{"compound": "hexagonal LiLuSn", "space_group": "P63mc", "system": "crystal structure from r2SCAN", "method": "r2SCAN + Boltzmann transport with a constant mean free path", "remark": "this method missed its lab check; the bands' parts of the mean Hall coefficient nearly cancel, so unequal scattering could change even its sign", "apparent carrier density 1/(e·abs(⟨RH⟩)) at 295 K [×10²² cm⁻³]": 9.73, "Hall mobility μH at 295 K per nanometer of mean free path [cm² V⁻¹ s⁻¹]": 0.121}
{"compound": "tetragonal Ta5Ga3", "space_group": "I4/mcm", "system": "crystal structure from r2SCAN", "method": "LAK + Boltzmann transport with a constant mean free path", "remark": "the same calculation in r2SCAN missed its lab check; so anisotropic that a polycrystal's value can lie far from the mean", "apparent carrier density 1/(e·abs(⟨RH⟩)) at 295 K [×10²² cm⁻³]": 1.12, "Hall mobility μH at 295 K per nanometer of mean free path [cm² V⁻¹ s⁻¹]": 2.55}
{"compound": "orthorhombic Lu2Ir3Si5", "space_group": "Ibam", "system": "at the r2SCAN equilibrium geometry, lattice constants ordered c < a < b", "method": "r2SCAN + Boltzmann transport with a constant mean free path", "remark": "this method missed its lab check; the bands' parts of the mean Hall coefficient nearly cancel, so unequal scattering could change even its sign", "apparent carrier density 1/(e·abs(⟨RH⟩)) at 295 K [×10²² cm⁻³]": 1.55, "Hall mobility μH at 295 K per nanometer of mean free path [cm² V⁻¹ s⁻¹]": 1.39}
{"compound": "cubic Ni2CuSb", "space_group": "Fm-3m", "system": "crystal structure from r2SCAN", "method": "PBEsol + Boltzmann transport with a constant mean free path", "remark": "the same calculation in r2SCAN missed its lab check; the lattice has imaginary phonons at 295 K in one or more functionals", "apparent carrier density 1/(e·abs(⟨RH⟩)) at 295 K [×10²² cm⁻³]": 11.4, "Hall mobility μH at 295 K per nanometer of mean free path [cm² V⁻¹ s⁻¹]": 0.718}
{"compound": "hexagonal La3MgBi5", "space_group": "P63/mcm", "system": "crystal structure from r2SCAN", "method": "HSE06 + Boltzmann transport with a constant mean free path", "remark": "the same calculation in r2SCAN missed its lab check; without dispersion, so weakly bound layers or chains may lie too far apart", "apparent carrier density 1/(e·abs(⟨RH⟩)) at 295 K [×10²² cm⁻³]": 1.24, "Hall mobility μH at 295 K per nanometer of mean free path [cm² V⁻¹ s⁻¹]": 1.63}
{"compound": "inverse perovskite Ti3InC", "system": "crystal structure from r2SCAN", "method": "PBEsol + Boltzmann transport with a constant mean free path", "remark": "the same calculation in r2SCAN missed its lab check", "apparent carrier density 1/(e·abs(⟨RH⟩)) at 295 K [×10²² cm⁻³]": 2.89, "Hall mobility μH at 295 K per nanometer of mean free path [cm² V⁻¹ s⁻¹]": 1.31}
{"compound": "orthorhombic Lu3Ru2Ge3", "space_group": "Cmcm", "system": "r2SCAN-relaxed structure, a < b < c", "method": "HSE06 + Boltzmann transport with a constant mean free path", "remark": "the same calculation in r2SCAN missed its lab check; so anisotropic that a polycrystal's value can lie far from the mean", "apparent carrier density 1/(e·abs(⟨RH⟩)) at 295 K [×10²² cm⁻³]": 1.19, "Hall mobility μH at 295 K per nanometer of mean free path [cm² V⁻¹ s⁻¹]": 1.53}
{"compound": "tetragonal LaCo2B2", "space_group": "I4/mmm", "system": "crystal structure from r2SCAN", "method": "r2SCAN + Boltzmann transport with a constant mean free path", "remark": "this method missed its lab check", "apparent carrier density 1/(e·abs(⟨RH⟩)) at 295 K [×10²² cm⁻³]": 2.84, "Hall mobility μH at 295 K per nanometer of mean free path [cm² V⁻¹ s⁻¹]": 1.49}